When monoclinic SrFeO₂Cl (C2/m) is calculated with r²SCAN (remark: not the ground state), the largest atomic spin magnetic moment is 3.922 Bohr magnetons. When NiCu (Pmma) is calculated with r²SCAN, the electronic density of states near the Fermi level (within about 0.4 eV) is 1.336 states/eV per atom. When monoclinic La₂Fe₂CSi₂ (C2/m) is calculated with LDA, the calculated bandgap is 0.00 eV. We ran v2-sregTM on a neutral O monovacancy (V_O) (site 3 of 3) in monoclinic SrZnB₂O₅ (C2) (27 atoms per supercell) and found that its calculated largest Eg near the Fermi energy is 3.383 eV and its calculated ε(lowest unoccupied) − ε(highest occupied) is 3.383 eV. When a neutral Au monovacancy (V_Au) in orthorhombic CaAuBi (Cmc2₁) (24 atoms per supercell) is calculated with GGA-PBEsol (remark: doubtful: the average over energy may be far from the value at the Fermi level itself, and can even change the other way), the electronic density of states near the Fermi level (within about 0.4 eV) is 0.164 states/eV per atom. We ran PET-OMAD-S (machine-learned potential) on the (100) face of orthorhombic Cs₂PdS₂ (Cmc2₁) (d_slab = 5.5 Å) and found that its E_surf is 0.57 J/m2. We ran r²SCAN on La8P3NS3 (R-3m) and found that its electronic density of states near the Fermi level (within about 0.4 eV) is 0.602 states/eV per atom. We ran GGA-PBEsol on BaMgBi2 (P4/nmm) and found that its lowest ω_opt(Γ) (< 0 if imaginary) is -80.83 cm^-1. When Cr at the Nb position (Cr_Nb) (next to 6 S) in trigonal Nb₂Pt₃S₆Se₄ (P3m1) (site fraction 1/6) is calculated with HSEsol, the largest atomic spin magnetic moment is 2.867 Bohr magnetons. We ran HSE06 on KBrF4 (I4/mcm) and found that its calculated largest Eg near the Fermi energy is 5.114 eV and its calculated ε(lowest unoccupied) − ε(highest occupied) is 5.114 eV. We ran WC on the (010) surface of MgIn2 (Cm) (10.0 Å film) and found that its calculated bandgap is 0.00 eV. We ran GGA-PBEsol on Mg at the Li position (Mg_Li) (site 1 of 2) in rhombohedral NaLi₂InF₆ (R3) (site fraction 1/8) and found that its substitution energy is 0.26 eV. When monoclinic Ag₂CdSiS₃Se (Cm) is calculated with HISS, the calculated largest Eg near the Fermi energy is 2.373 eV and the calculated ε(lowest unoccupied) − ε(highest occupied) is 2.373 eV. We ran r²SCAN on Hf at the Cu position (Hf_Cu) in stannite Cu₂CdGeSe₄ (site fraction 1/8) and found that its a-axis length is 5.809 angstrom, its lattice parameter c is 11.48 angstrom, its average bond length at the dopant site (4 nearest neighbors) is 2.532 angstrom and its change in average atomic volume is 4.865 %. We ran HSE06+D3 on HfPt2S3Se3 (Cm) and found that its average volume per atom is 21.6 Å³ per atom. We ran GGA-PBEsol on a neutral Cd vacancy in MgCdZn2O4 (P-42m) (32-atom cell) and found that its total magnetic moment per cell is 1.998 Bohr magnetons and its largest atomic spin magnetic moment is 0.280 Bohr magnetons.